{"formula": "(101)-oriented α-cristobalite SiO₂ with surface concentrations of 2.4 × 10¹⁴ OSi(CH3)3/cm² and 2.4 × 10¹⁴ OH/cm²", "case": "C atom (in C5H2F6O2; bonded to H and 2 C) of reacted hexafluoroacetylacetone (enol) (turned into C6H5F6O2 (with CH3 from the slab, on Si)), θ = 0.61 nm⁻²", "xc": "PBEsol ΔSCF on r2SCAN+rVV10 geometries", "remark": "not checked against measurements; one of several forms of this termination; other products may be lower", "core-level C 1s binding-energy shift (relative to C bonded to H and 2 C in gaseous Hhfac) [eV]": -2.25}